Computed values

- clean W(110) surface, surface W atom (bonded to H and 10 W, and to C of the adsorbate; level with the adsorbate-free surface's top heavy atom) beside reacted Ta(NMe2)5 (split into C8H24N4Ta (on W) and C2H6N (on W)), adsorbed at a surface density of 0.88 × 10¹⁴ per cm²: PBEsol ΔSCF on r²SCAN+rVV10 geometries (remark: its lab check passed, but had no case like this; other products may be lower) Fermi-referenced W 4f7/2 XPS binding energy calibrated to a single measured peak 31.19 eV, binding energy offset of the tungsten 4f7/2 photoemission peak from the substrate's own peak -0.20 eV